Simulation summary

A neutral zinc vacancy in Cu2ZnSiSe2Te2 (space group Fmm2) (supercell size: 32 atoms, reference: pure elements) was studied in PET-OMAD-S (machine-learned potential), where its defect formation enthalpy ΔHf equals 0.9 eV.
A neutral silicon vacancy in SrCoSi (space group P4/nmm) (supercell size: 24 atoms, reference: pure elements) was studied in MACE-MPA-0 (machine-learned potential), where its defect formation enthalpy ΔHf equals 2.6 eV.
A neutral Li interstitial in KInO2 (space group R-3m) (28-atom cell, from the pure elements) was studied in LAK (remark: doubtful: it includes the strain energy of another functional's geometry), where its defect formation enthalpy ΔHf equals 1.9 eV.
Within DFT (r2SCAN), a neutral carbon-on-nitrogen antisite defect (site 4 of 5) in Hf5TiCN5 (space group Pm) (supercell size: 24 atoms, reference: pure elements) is found to have a defect formation enthalpy ΔHf of 1.2 eV.
A neutral ruthenium vacancy (next to 3 Al, 4 Nb and 1 Ti) in TiNb2Ru4Al (space group R-3m) (supercell size: 32 atoms, reference: pure elements) was studied in r2SCAN+SOC (remark: doubtful: it includes the strain energy of another functional's geometry), where its defect formation enthalpy ΔHf equals 1.7 eV.
Within SG4, a neutral tin-on-zirconium antisite defect (15-fold site) in Zr5AlSn2 (space group C2/c) (supercell size: 32 atoms, reference: pure elements) (remark: doubtful: it includes the strain energy of another functional's geometry) is found to have a defect formation enthalpy ΔHf of 0.7 eV.
A neutral tin-on-indium antisite defect (site 4 of 5) in MgIn12Sn3 (space group P4/mmm) (supercell size: 32 atoms, reference: pure elements) was studied in DFT (r2SCAN) (remark: doubtful: it includes the strain energy of another functional's geometry), where its defect formation enthalpy ΔHf equals 0.2 eV.
A neutral hafnium vacancy (next to 3 P) in Hf4Bi2AsP (space group P-3m1) (supercell size: 32 atoms, reference: pure elements) was studied in optB86b-vdW (remark: doubtful: it includes the strain energy of another functional's geometry), where its defect formation enthalpy ΔHf equals 2.6 eV.
A neutral fluorine vacancy in HCuOF (space group P21/c) (supercell size: 32 atoms, reference: pure elements) was studied in SevenNet-l3i5 (machine-learned potential), where its defect formation enthalpy ΔHf equals 2.7 eV.
Within PET-OMat-S (machine-learned potential), a neutral cadmium vacancy in Rb2CdSn (space group Cmcm) (supercell size: 32 atoms, reference: pure elements) is found to have a defect formation enthalpy ΔHf of 1.1 eV.
Within PET-OMat-S (machine-learned potential), a neutral phosphorus vacancy (next to 7 Mg) in CaMg5P4 (space group P-3m1) (supercell size: 40 atoms, reference: pure elements) is found to have a defect formation enthalpy ΔHf of 2.8 eV.
A neutral nitrogen vacancy (site 1 of 4) in Al2B5N7 (space group Cm) (supercell size: 70 atoms, reference: pure elements) was studied in r2SCAN+rVV10, where its defect formation enthalpy ΔHf equals 4.9 eV.
A neutral silicon-on-chromium antisite defect (site 2 of 2) in Cr5MnSi2 (space group P-4m2) (supercell size: 32 atoms, reference: pure elements) was studied in DFT-PBEsol, where its defect formation enthalpy ΔHf equals 0.7 eV.
Within r2SCAN+D3(BJ), a neutral sulfur-on-platinum antisite defect (next to 6 Se) in SnPt2S2Se4 (space group P3m1) (supercell size: 36 atoms, reference: pure elements) is found to have a defect formation enthalpy ΔHf of 2.3 eV.
Neutral hydrogen at an interstitial site in Pb4Se3Te (space group I4/mmm) (supercell size: 40 atoms, reference: pure elements) was studied in vdW-DF-cx (remark: doubtful: it includes the strain energy of another functional's geometry), where its defect formation enthalpy ΔHf equals 1.0 eV.
A neutral copper-on-indium antisite defect in L21 TiCu2In (supercell size: 32 atoms, reference: pure elements) was studied in MS1 (remark: doubtful: it includes the strain energy of another functional's geometry), where its defect formation enthalpy ΔHf equals 0.3 eV.